Computed values

r2SCAN gives the bismuth cadmium sulfide Bi$_2$CdS$_4$ [C2/m] a crystal cohesive energy of 3.03 eV/atom.
r²SCAN+rVV10 predicts that hcp rhenium has a crystal cohesive energy of 8.00 eV/atom. Experiment gives it a cohesive energy of 774 kJ/mol (sublimation enthalpy at 298 K).